InAl2Sb3 (No. 44), +1.5% shear strain between [010] and [100] by LDA => lowest optical phonon at the zone centre (negative if imaginary) 49.97 cm⁻¹
Ag5Sn (Amm2) by PET-MAD-S 1.6 (machine-learned potential) => lowest optical phonon at the zone centre (negative if imaginary) 46.42 cm⁻¹
CoAu2In2 (No. 156) by PET-OMat-S (machine-learned potential) => lowest optical phonon at the zone centre (negative if imaginary) 64.10 cm⁻¹
ScTiNi2 (P4/mmm) by PET-OMat-S (machine-learned potential) => lowest optical phonon at the zone centre (negative if imaginary) 125.6 cm⁻¹